Y5PdAl4 (P4/mmm, #123), neutral yttrium antisite on the aluminum site (8-fold site), supercell size: 40 atoms | HISS | density of states within about 0.4 eV of the Fermi energy: 0.470 states/eV per atom
BaMgCu (100) surface (P4/nmm, #129), 10.8 Å thick film | DFT-PBEsol | surface energy σ: 0.7 J/m^2
VNbO4 (P2/c, #13), nitrogen substituting for oxygen (next to 2 Nb and 1 V), substitution level 1/16 | r²SCAN+rVV10 | net spin magnetization integrated over the cell: 7 μB | largest on-site spin moment: 1.600 μB
Pb2CdSnTe4 (P4mm, #99) | DFT (LDA) (remark: doubtful: it includes the strain energy of another functional's geometry) | E_form: -0.3 eV/atom